{"formula": "GeSeSnTe", "sg": "R3m", "case": "neutral tin on the germanium site (Sn_{Ge}), 28-site supercell", "xc": "revTPSS", "computed ε(lowest unoccupied) − ε(highest occupied) [eV]": 0.181}
{"formula": "(100)-oriented S2Se2TeZn5 surface", "sg": "Imm2", "case": "4.0 Å thick layer", "xc": "DFT (PBEsol)", "electron affinity [eV]": 3.33}
{"formula": "CdHgSSe", "sg": "P3m1", "xc": "MACE-MPA-0 (machine-learned potential)", "frequency of the lowest Γ-point optical mode (negative values denote imaginary frequencies) [cm⁻¹]": 30.72}
{"formula": "GaInS2", "sg": "P-6m2", "case": "neutral gallium on the indium site (Ga_{In}), 32-site supercell", "xc": "PBE+D3(BJ)", "remark": "doubtful", "computed widest band gap in the vicinity of the Fermi level [eV]": 1.048}
{"formula": "MoS6W2", "sg": "P1", "case": "tantalum on the molybdenum site (Ta_{Mo}), sublattice concentration 1/4", "xc": "DFT (LDA)", "computed widest band gap in the vicinity of the Fermi level [eV]": 0.750, "computed ε(lowest unoccupied) − ε(highest occupied) [eV]": 0.000}
{"formula": "Nb2SSe2Te", "case": "sheet", "xc": "r2SCAN+rVV10", "workfunction [eV]": 5.49}
{"formula": "fcc Ti", "case": "neutral interstitial nitrogen (N_{i}), 27-atom host supercell, chemical potentials taken from the elemental phases", "xc": "revTPSS", "remark": "doubtful: it includes the strain energy of another functional's geometry", "defect formation enthalpy ΔHf [eV]": -3.95}
{"formula": "Li3As", "sg": "Fm-3m", "case": "(110) surface, 10.8 Å film", "xc": "vdW-DF", "remark": "doubtful: it includes the strain energy of another functional's geometry", "specific surface energy [J/m²]": 0.78}